Simulation summary

Crystal & Symmetry & System & experiment & Functional & Remark & Result \\
\hline
Bi$_2$TaNbO$_8$ & P2/c & - & - & DFT-r2SCAN & - & density 7.210 g/cm³; mean distance to the nearest neighbour 1.937 Å; lattice constant a 6.270 Å; lattice constant b 10.54 Å; lattice constant c 6.271 Å; β of the conventional cell 114.3 ° \\
Au$_2$BrI & - & freestanding sheet & - & HSEsol & doubtful & ionization energy 6.8 eV \\
Cs$_2$AgPbBr$_5$Cl & I4mm & - & - & DFT-r2SCAN & - & volume 35 Å³/atom \\
Pd$_7$Tl & Fm$\bar{3}$m & - & - & GFN1-xTB (tight binding) & - & bulk modulus 126 GPa \\
Fe8GaGe2 & Immm & - & - & DFT-PBEsol & doubtful: it relaxed to a cell whose proportions differ from the given one's by over 8% & density of states within about 0.4 eV of the Fermi level 0.821 states/eV per atom; spin polarisation near the Fermi level -48.15 %; shear modulus (Hill average) 63.47 GPa; Young's modulus (Hill average) 170.2 GPa; largest spin moment on one atom 2.338 μB; Poisson's ratio (Hill average) 0.341 \\
C13H17Br2N5O2Pt & P-1 & - & - & rVV10 & without LO-TO splitting & top optical phonon 3252 cm-1 \\
Ni$_5$Au$_3$In$_4$ & P3m1 & - & - & r2SCAN-L & - & energy of formation 0.0 eV/atom \\
NiGeF$_4$ & Pmn2$_1$ & - & - & DFT (LDA) & - & net moment 0.3 μB/atom \\
AgAuAl$_2$S$_4$ & P222$_1$ & - & - & DFT-HSE06 & - & theoretical band gap 2.4 eV \\
V$_2$Se$_3$ & P$\bar{3}$1c & using the Cr$_2$Se$_3$ cell parameters & - & DFT-HSE06 & - & theoretical band gap 0.0 eV \\
Mg$_2$LaSi$_2$ & P4/mmm & - & - & DFT-HSE06 & - & theoretical band gap 0.0 eV \\
RuCoAg2Al6 & P3m1 & on the lattice of RuCoCu2Al6 & - & DFT-PBEsol & - & elastic constant C33 360.2 GPa; elastic constant C44 76.95 GPa; Poisson's ratio (Hill average) 0.303; longitudinal speed of sound in a polycrystal 6.892 km/s; transverse speed of sound in a polycrystal 3.666 km/s; elastic Debye temperature 500.9 K \\
MoS2 & P-6m2 & - & MoS2 (hexagonal, P63/mmc): refractive index 4.7 (at 589 nm, single value for anisotropic crystal) & evGW@r2SCAN & - & onset of strong absorption (10 per μm) 2.490 eV; reflectance at 589 nm 34.46 %; refractive index at 589 nm 3.843; refractive index at 193 nm 2.607; extinction coefficient at 193 nm 2.529 \\
Ti8CoIr & P21/m & +2.25% shear strain between [001] and [100] & - & DFT (LDA) & - & density of states within about 0.4 eV of the Fermi level 1.329 states/eV per atom \\
Al$_2$W$_3$Ni & C2 & under 8 GPa pressure & - & HSEsol & - & theoretical band gap 0.0 eV \\
HfSeCl$_2$ & R3m & - & - & DFT-PBEsol & - & static permittivity 27 \\
Ti$_3$Ru$_2$Mg$_3$ & P$\bar{6}$2m & - & - & MACE-MPA-0 (machine-learned potential) & - & lowest optical phonon at the zone centre (negative if imaginary) 74.28 cm⁻¹ \\
BaZnSi & P63/mmc & - & - & DFT-PBEsol & - & bulk modulus 49 GPa \\
SrIrIn & Pnma & - & - & BLYP & - & volume 26 Å³/atom \\
PNO$_2$F$_6$ & C2/m & (001) plane strained biaxially by +1% & - & r2SCAN+D3(BJ) & - & volume 11 Å³/atom \\
SrLaAgZn & Pm & - & - & MS-B86bl & - & density of states within about 0.4 eV of the Fermi level 0.912 states/eV per atom \\
VHfNbS6 & R3 & - & - & DFT (LDA) & - & net moment 0.1 μB/atom \\
Ga$_2$Al$_6$P$_6$BiSb & Cm & - & - & DFT-r2SCAN & doubtful: the average over energy may be far from the value at the Fermi level itself, and can even change the other way & density of states within about 0.4 eV of the Fermi level 0.069 states/eV per atom \\
Mn4FeRu3Ni4Ga4 & P-43m & - & - & BEEF-vdW & - & density of states within about 0.4 eV of the Fermi level 0.653 states/eV per atom; spin polarisation near the Fermi level 54.88 %; largest spin moment on one atom 3.106 μB \\